Simulation summary

monoclinic HfO2 (P21/c), interstitial C, net spin 1 μB at charge +3 and 0 μB at charge +2, in a metastable form at charge +3
functional: HSE06
remark: one charge is never the lowest (negative U); the host also self-traps holes; such barriers missed their lab check, and real ones can be far lower
classical h⁺ capture barrier (CCD curve crossing, q_initial = +2): 0.04 eV
Marcus barrier for valence-band hole capture by the +2 charge state: 0.06 eV

gas-phase reaction AlMe3(OMe2) → AlMe3 + Me2O
functional: a collision-limit estimate on PBE0-D3(BJ)
remark: not checked against measurements
common logarithm of an upper bound on the high-pressure-limit rate constant in s⁻¹ at 200 °C: 9.6
common logarithm of an upper bound on the high-pressure-limit rate constant in s⁻¹ at 300 °C: 11.0
common logarithm of an upper bound on the high-pressure-limit rate constant in s⁻¹ at 400 °C: 12.0

slab model of the orthorhombic Pca21 Hf0.5Zr0.5O2 (001) surface (free-standing, 6 cation layers), polar axis c, Hf and Zr in alternate planes, with 2 × (O replaced by NH) on each face per 26 Å² cell, faces named by its polarization as cut
functional: PBEsol on r2SCAN+rVV10 geometries
remark: not checked against measurements; the film left that phase as it relaxed, and what it became depends on the search; sensitive to the arrangement of H
vacuum level step across the film (positive-polarization side minus negative-polarization side): 0.00 eV

electron-impact ion-pair formation from gas-phase WO(OH)2 yielding WO(OH)⁺ and OH⁻
functional: B2GP-PLYP-D3(BJ)//ωB97X-D3(BJ)
remark: not checked against measurements
0 K thermochemical threshold energy: 11.62 eV

amorphous SiO2 slab bearing 4.1 OH per square nanometer of surface, band of the bend of OH bonded to Si (mixed with the Si-O stretch of OH bonded to Si; motion of the slab's own bonds; the 3rd highest in wavenumber of 3 such; one mode per cell) at the reacting site before the step O-H* + O-SiMe2(NMe2)* → (O)2SiMe2* + HNMe2 (earlier: SiMe2(NMe2)2 binds at O-H and loses NMe2 as HNMe2), slab model with a cell area of 1.5 nm²
functional: r2SCAN+rVV10
remark: one small patch, and a learned potential made the glass
relative contribution of the named vibration to the band: 45 %

rutile TiO2 with 2 Lu_Ti and 1 V_O per 12-f.u. cell, lowest arrangement found, stress-free, space group Pm, the ideal rutile cell's axes a ≤ b, single domain at 0 K and fixed strain
functional: r2SCAN+rVV10 with PBEsol's Born charges and ε∞
remark: this method missed its lab check; the rutile cell can't hold a distortion that may lower it; the cell is polar, so this may be a frozen ferroelectric's response; undoped rutile TiO2 comes out much too soft
directionally averaged static relative permittivity ε_r: 47.5
static dielectric tensor component ε_aa: 43.7
b-axis static k value: 43.7
c-axis static dielectric constant: 55.2

gas-phase dissociative electron attachment e⁻ + n-C4H10 → nPr + CH3⁻, parent molecule: butane
functional: r2SCAN-D4//ωB97X-D3(BJ)
remark: not checked against measurements
0 K thermochemical threshold energy: 3.51 eV

free pair of neutral strontium and technetium atoms, Φ = V/V_C, with V_C the bare-nucleus Coulomb repulsion, lowest electronic state found
functional: scalar-relativistic r2SCAN
remark: not checked against measurements; r2SCAN's free Tc atom has a configuration that isn't the lowest in CCSD(T)
screening function at an interatomic distance of 1.6 Å: 0.000731
screening function at an interatomic distance of 1.8 Å: 0.000258
screening function at an interatomic distance of 2 Å: 5.12e-05
screening function at an interatomic distance of 2.2 Å: -5.07e-05
screening function at an interatomic distance of 2.4 Å: -0.000104

N on O's site in amorphous Ga-Zn oxide (Ga:Zn = 1:2), charge 0, with N bonded to Ga at 1.88 Å, Zn at 1.94 Å, Zn at 2.03 Å, Zn at 2.06 Å
functional: r2SCAN
remark: a learned potential made the glass
net Bader charge of that nitrogen atom: -1.23 e

H-covered Si(001)-2×1, reaction AsH3(g) + H* → AsH2* + H2(g) (exchange with a surface group; the two bonds swap partners) at a surface Si atom, 2.36 nm² simulation cell
functional: HSE06-D3(BJ)//r2SCAN+rVV10
remark: not checked against measurements
activation energy with respect to the adsorbed reactant: 2.09 eV
E_TS − E(separated reactants): 1.76 eV
reverse barrier height with respect to the products in their adsorbed state: 2.32 eV
overall activation energy, largest rise from any state to a later one, with desorption included: 2.09 eV

Si-Si bond cleavage in SiH(OH)2-SiH3 (a cluster model of silicon) by HF2⁻ in aqueous solution, 3 extra explicit H2O, [etchant] = 1 M, associative pathway
functional: PBE0-D3(BJ)/SMD//B3LYP-D4
remark: this method missed its lab check
activation free energy at 25 °C (largest rise from the reactants or any earlier minimum): 57.7 kJ mol⁻¹
log₁₀(k_TST/s⁻¹) per bond (25 °C, [etchant] = 1 M): 2.7

Ru(0001), with a quarter layer of O in hcp hollows (2×2), N atom (bonded to 2 C and Sn, and to Ru of the surface; one of 2 alike) of intact adsorbed Sn(NMe2)4, coverage 0.99 per nm²
functional: PBEsol ΔSCF on r2SCAN+rVV10 geometries
remark: not checked against measurements; at best metastable, as a reacted form is lower; a bond of the surface opens
N 1s core-level shift (CLS) from N bonded to 2 C and one Sn in the isolated Sn(NMe2)4 molecule, aligned to the vacuum level by adding the adsorbate-free slab's work function: -0.65 eV